DFT results

* Ba₂CaMoO₆ (space group I4/m): r2SCAN formation energy -2.96 eV per atom
* GeAs (space group P-3m1): r2SCAN formation energy 0.07 eV per atom
* Ag₂TlP₂ (space group Cmcm): r2SCAN V/N 21.9 Å^3/atom
* Ca₂₅NiS₂₄ (space group Immm): r2SCAN magnetic moment per atom 0.00 μB per atom
* ZnBeTe2 (space group R3m): DD-r2SCANH with spin-orbit coupling lowest direct band-to-band transition energy minus band gap in DD-r2SCANH 0.40 eV
* Tl2Pt2O7 (space group Fd-3m), (110) surface: r2SCAN E_vac − E_F 4.82 eV
* Y₇Ge₆Se₂₀ (space group P2/m): r2SCAN+rVV10 bulk modulus 27 GPa
* Pd₂AgAu₃ (space group Amm2): r2SCAN formation energy -0.10 eV per atom
* Au3Ga2 (space group P4132): r2SCAN V/N 17.2 Å^3/atom
* Th₃PuTiN₅ (space group Imm2): r2SCAN V/N 15.8 Å^3/atom
* KNa₄CuP₂ (space group R-3m): r2SCAN ρ 2.30 g cm⁻³, decomposition energy (negative if stable) 14 meV per atom, energy of cohesion 2.44 eV per atom
* Li₁₇In₂₁O₄₀ (space group P1): HSE06 calculated min. direct gap 3.34 eV, calculated band gap with SOC 3.15 eV
* MoSn₁₅Ge₁₆Si₃₂ (space group P-4): HSE06 calculated energy gap 0.97 eV
* CaF2 (space group P42/mnm): r2SCAN bulk modulus 71 GPa; vs measured: CaF2 (cubic, Fm-3m): bulk modulus 82.7 GPa (single crystal)
* Pt₇Si₂Bi (space group I4/mmm): r2SCAN ρ 16.55 g cm⁻³, decomposition energy (negative if stable) 44 meV per atom, energy of cohesion 5.63 eV per atom, D(E_F) 0.28 per eV per atom
* TmMo6S8 (space group R-3): r2SCAN bulk modulus 98 GPa
* RbAlTe₂ (space group C2/c): r2SCAN+rVV10 magnetic moment per atom 0.00 μB per atom
* Hf₅InSb₃ (space group P6₃/mcm), (11-22) face: r2SCAN E_vac − E_F 4.04 eV
* ZnWO₄ (space group P2/c): r2SCAN+rVV10 bulk modulus 169 GPa; vs measured: bulk modulus 145 GPa (wolframite)
* Sr3Yb2As3 (space group P63/mcm): r2SCAN+rVV10 ρ 6.13 g cm⁻³, decomposition energy (negative if stable) 65 meV per atom, energy of cohesion 3.69 eV per atom
* Be4Se3S (space group P3m1), (11-20) surface: r2SCAN IP 6.31 eV
* ZnHfSiO4F2 (space group Pna21): r2SCAN magnetic moment per atom 0.00 μB per atom
* BaYGaTaN₃ (space group P2₁/m): r2SCAN G-modulus 31 GPa, Young's modulus of elasticity 83 GPa
* IrPd₂Sb₂Te (space group Pnma), (011) face: r2SCAN surface energy σ 0.74 J m⁻²